DFT results

ZrScAg2Ga2 (space group C2/m, #12)
functional: LDA
remark: doubtful: it includes the strain energy of another functional's geometry
mixing energy relative to ScAgGa and ZrAgGa in the P63/mmc structure: 2.299 meV/atom